Calculations on HfZr5Al2N2 (Amm2) with r²SCAN yield an average distance from Zr to its 2 nearest neighbors of 2.274 angstrom.